Simulation summary

triclinic TiBrCl3 (P1, #1) by MACE-MPA-0 (machine-learned potential) (remark: doubtful: it includes the strain energy of another functional's geometry) -> energy of mixing from TiCl4 and TiBr4 in the C2/c structure -2.075 meV/atom